First-principles data

crystal	space group	system	theory	remark	result
Sr2ErBiO6	P21/c	(111) face, on: cation	r²SCAN	with the H2O split	adsorption energy E_ads of H2O on a surface metal or metalloid cation -2.49 eV
Sc3Ge4	Cmcm	-	revTPSS	-	net magnetization 0.00 μ_B/atom
Y4Rh7Sb6	Im-3m	-	r²SCAN	-	volumetric mass density 8.97 g cm⁻³; energy above the lowest-energy combination of other phases -33 meV atom⁻¹; cohesive energy (E_coh) 5.07 eV per atom; density of states at the Fermi level 0.47 per eV per atom
Sc2Ni3Ru	P63/mmc	-	r²SCAN	-	rms Fermi velocity 2.26 10⁵ m/s; ωp (E ∥ a) 3.35 eV; ħω_p,b 3.35 eV; plasma energy along the c direction 2.83 eV
FeSbSe	P21/c	(010) face	r²SCAN+rVV10	-	semilocal EA 4.35 eV; depth of the valence band maximum below the vacuum level in semilocal DFT 5.07 eV
ZnHf4N3	P63/mmc	-	r²SCAN	-	modulus of rigidity 116 GPa; Young's modulus 291 GPa
AgCuAl2O4	P-6m2	-	r²SCAN	-	energy separation to the next conduction band at the CBM 2.15 eV; smallest energy separation to the next band among states near the valence band maximum 0.96 eV; smallest principal effective mass of holes 2.34 m0; depth of the highest opposite-spin valence state below the valence band maximum 0.00 eV; VB1–VB2 splitting at the VBM 1.00 eV
FeNi2	Immm	(001) surface	r²SCAN	-	surface energy per unit area 2.59 J m-2
Rh3Al4	R-3m	-	r²SCAN	-	net magnetization 0.00 μ_B/atom
BeGa2S4	I-4	-	r²SCAN	-	mean atomic volume 19.2 Å³/atom
Ti2Si2O7	C2/m	-	PBE0	-	formation energy -3.01 eV per atom
BaZnO2	P3121	(01-12) surface	r²SCAN	about 1.0 eV less on a face of like energy	depth of the valence band maximum below the vacuum level in semilocal DFT 5.07 eV; semilocal EA 2.22 eV